DFT results

formula & symmetry & case & functional & AIMD crystal volume at 600 K [Å^3/atom] \\
\hline
PbCdSiS$_4$ & Fdd2, orthorhombic & temperature: 600, phases: crystal & r2SCAN+rVV10 & 24.27 \\